- Mg16TiAl12 (I-43m, No. 217): r²SCAN Ti magnetic moment 0.88 Bohr magnetons
- MnCrTeO6 (C2/c, No. 15): r²SCAN+U Mn magnetic moment 3.63 Bohr magnetons, Cr magnetic moment 2.33 Bohr magnetons